Simulation summary

r2SCAN predicts that MgScGaS4 [Imma] has a mean atomic volume of 20 A^3/atom.
HSE06 predicts that BaYAuTe3 [P2_1/m] has a calculated VBM–CBM gap of 0.9 eV.